HSEsol run on tetragonal BrCl₅Cs₂Sb (#123) finished: calculated Eg^dir = 1.10 eV, bandgap calculated with spin–orbit coupling (SOC) = 0.83 eV, D_calc = 3.66 g cm⁻³, energy above the lowest-energy combination of other phases = -6 meV per atom
HSE06 run on trigonal Cl₅FMg₃ (#157) finished: calculated band gap = 6.86 eV
r2SCAN+rVV10 run on monoclinic strontium lanthanum tantalum oxide SrLaTaO₅ (#5) finished: D_calc = 7.43 g cm⁻³, energy above the lowest-energy combination of other phases = 8 meV per atom, E_coh = 7.11 eV atom⁻¹
r2SCAN+rVV10 run on Ac3SbSe3 (R3c) finished: volume per atom = 31.0 Å³/atom
GGA-PBE run on orthorhombic tungsten boride WB₂ (#74) finished: formation energy = -0.08 eV atom⁻¹
r²SCAN run on hexagonal scandium hafnium copper phosphide Sc₂Hf₂CuP₄ (#187) finished: D_calc = 6.78 g cm⁻³, energy above the lowest-energy combination of other phases = 25 meV per atom, E_coh = 5.61 eV atom⁻¹, electronic DOS g(EF) = 0.29 per eV per atom
r2SCAN+U+rVV10 run on monoclinic iron molybdenum chloride FeMoCl₆ (#3) finished: formation energy = -1.15 eV atom⁻¹
r2SCAN+rVV10 run on monoclinic BrCs₂HO (#11) finished: volume per atom = 29.6 Å³/atom